Calculated properties

| crystal | symmetry | case | method | remark | result |
|---|---|---|---|---|---|
| CaLa2Zn3 | P4/mmm | Li substituting for Zn (next to 4 Ca and 4 La), 1 in 12 | r2SCAN meta-GGA | - | electronic DOS in a window of about ±0.4 eV centered on the Fermi energy 0.776 states/eV per atom |
| Nb4W3Mo4 | C2/m | (110) surface, 8.9 Å film | r2SCAN meta-GGA | - | work function φ 4.24 eV |
| Ca₂Mn₂O₂SSe | P1 | neutral O vacancy (VO) (site 2 of 2), 32-atom simulation cell | DFT (PBEsol) | doubtful: it relaxed to a cell whose proportions differ from the given one's by over 8% | calculated widest band gap in the vicinity of the Fermi level 0.663 eV; calculated HOMO-LUMO gap 0.663 eV |
| Y₃Ir₂NiAl₃ | P6̄2m | - | DFT (PBEsol) | - | cell volume per atom 18.2 Å³/atom |
| V₂Se₃SH₂ | Pm | - | r²SCAN+D3(BJ) | - | mass density 5.349 g/cm³; mean NN distance 2.154 Å; a 5.558 Å; b 3.210 Å; cell length c 6.744 Å; β (conventional cell) 105.8 ° |
| ScSi2TaO8 | I-4 | neutral Si vacancy (site 1 of 2), 48-atom cell, from the pure elements | AM05 | doubtful: it includes the strain energy of another functional's geometry | defect formation energy 14.15 eV |
| GaAl₃Sb₄ | Cm | - | HSE06 hybrid DFT | - | calculated electronic band gap 1.09 eV |
| Ca₂MgSe₃ | Immm | - | PET-OMat-S+D3(BJ) (machine-learned potential) | - | cell volume per atom 23.6 Å³/atom |
| PdTeI | P42/mmc | Se substituting for Te, 1 in 8 | r²SCAN+SOC | doubtful | electronic DOS in a window of about ±0.4 eV centered on the Fermi energy 0.427 states/eV per atom |
| CaB₂S₄ | Cc | neutral S vacancy (VS) (site 2 of 4), 42-atom supercell, elemental reference states | DFT-LDA | doubtful: it includes the strain energy of another functional's geometry | defect formation energy 3.46 eV |
| Ca₅Mg₄Al | P4/mmm | neutral Ca antisite on the Al site (CaAl), 40-atom supercell, elemental reference states | DFT (PBEsol) | - | defect formation energy 0.65 eV |
| Bi₂Sb₄Se₃Te₆ | P3m1 | - | HSE06+D3(BJ) | - | calculated widest band gap in the vicinity of the Fermi level 0.410 eV; calculated HOMO-LUMO gap 0.410 eV |
| ScBi₃S₆ | R3̄ | As at the S position (AsS) (site 2 of 2), substitution level 1/24 | HSE06 hybrid DFT | doubtful | calculated HOMO-LUMO gap 0.991 eV |
| HfS₂Cl₂ | C2/m | two-dimensional (2D) nanosheet, number of layers: 2 | DFT-LDA | - | ionisation energy 6.30 eV |
| TiTaIr₂ | P4/mmm | - | r2SCAN meta-GGA | - | cell volume per atom 15.3 Å³/atom |
| La2PtAu3Al4 | P-4m2 | neutral Au-on-La antisite, 30-atom cell, from the pure elements | HSE06 hybrid DFT | doubtful: it includes the strain energy of another functional's geometry | defect formation energy 3.51 eV |
| Pt₃NiCuAl₇ | Amm2 | neutral Al vacancy (VAl) (site 3 of 5), 24-atom simulation cell | HSE06 hybrid DFT | - | electronic DOS in a window of about ±0.4 eV centered on the Fermi energy 0.362 states/eV per atom |
| Cu₃BiSe₄ | I4̄2m | - | DFT (PBEsol) | - | electronic DOS in a window of about ±0.4 eV centered on the Fermi energy 0.557 states/eV per atom |
| TiMnFePt | F4̄3m | - | DFT (PBEsol) | - | a 5.987 Å; mass density 10.95 g/cm³; mean NN distance 2.593 Å; shortest nearest-neighbor distance 2.593 Å |
| molybdenum(VI) oxide | P1 | neutral O vacancy (VO) (site 12 of 12), 32-atom simulation cell | SCAN+rVV10 | doubtful | total spin moment per cell 0.375 μ_B; largest atomic spin magnetic moment 0.109 μ_B |
| NbAu₂ | P6/mmm | Pt at the Au position (PtAu), Pt doping level: 8.33% | r²SCAN+SOC | - | electronic DOS in a window of about ±0.4 eV centered on the Fermi energy 0.304 states/eV per atom |
| HfNbWC3 | P3m1 | (11-20) surface, 4.7 Å film | PET-MAD-S 1.6 (machine-learned potential) | - | surface energy 3.45 J/m^2 |
| InGa₄As₅ | Cm | - | r2SCAN meta-GGA | - | effective mass of electrons 0.04 mₑ |
| (112̄0) Sc₄PtAu₂Zn surface | R3̄m | thickness t = 11.7 Å | r²SCAN+SOC | - | electronic DOS in a window of about ±0.2 eV centered on the Fermi energy 0.683 states/eV per atom |